{"compound": "tetragonal BaAg6P2", "space_group": "No. 123", "system": "neutral V_Ag (14-fold site), periodic cell with 36 atoms", "method": "r2SCAN+SOC", "remark": "doubtful", "density of states within about 0.4 eV of the Fermi level [states/eV per atom]": 0.256}
{"compound": "orthorhombic Zr2AlSi2", "space_group": "No. 71", "method": "r2SCAN+SOC", "density of states within about 0.2 eV of the Fermi level [states/eV per atom]": 0.414}